r2SCAN+rVV10 run on PdIn₂SiSe₆ [P1, #1] finished: theoretical band gap E_g = 0.56 eV
DFT-r2SCAN run on Li2LaV2O6 [P4/mmm] finished: magnetic moment = 0.00 μB/atom
r2SCAN+rVV10 run on Ti₂Au₅As₂ [P2₁/m, #11] finished: crystallographic density D_x = 12.97 g/cc, E_hull (compound itself excluded from the hull) = 42 meV per atom, cohesive energy per atom = 4.33 eV/atom, total DOS at the Fermi energy = 0.46 per eV per atom
DFT-PBEsol run on antiperovskite MgCo₃C, (110) face finished: surface energy σ = 2.71 J m⁻²